First-principles data

one-shot HSE06 on r2SCAN+rVV10 orbitals and geometries predicts that a substrate-free HfO₂ film 6 cation layers thick, cut parallel to the (101) plane of the tetragonal P42/nmc crystal (Be one cation layer below the outermost, 1 Be-for-Hf substitution and 1 missing O per 45 Å² cell, nothing adsorbed, axes of the 3.6 × 3.6 × 5.2 Å cell) (remark: the same calculation in r2SCAN+rVV10 missed its lab check; the doped film is only metastable; the doped film is only metastable with the dopants in the middle) has a segregation energy from the film's middle (negative if favorable) of -1.706 eV per Be.